DFT results

## CrB-type scandium monosilicide
the RPA on a reaction (on r²SCAN's orbitals) results
energy given off on taking up H2 by the RPA: 0.45 eV per molecule

## Ni$_{2}$GdP$_{2}$ [I4/mmm]
r2SCAN meta-GGA results
shear modulus: 91 GPa
Young's modulus: 228 GPa

## Mg$_{5}$O$_{6}$H$_{2}$ [P$\bar{3}$m1]
the RPA on the volume (on r²SCAN's orbitals) results
volume by the RPA: 8.84 Å³ per atom

## Mn2NiPtSb2 [R3m], (11-20) surface
r2SCAN meta-GGA results
surface energy: 1.19 J/m2